First-principles data

Task: estimate the DFT-PBEsol result for the band of the O-H stretch of OH bonded to Si (one mode per cell) at the reacting site before the step O-SiMe3* + MoO2Cl2 → O-MoO2Cl* + SiMe3Cl (earlier: SiMe3(NMe2) binds at O-H and loses NMe2 as HNMe2) on α-cristobalite SiO2(101) with 4.9 single silanols per nm² (1.6 nm² cell).
Answer: average length of the stretching bonds 0.975 angstrom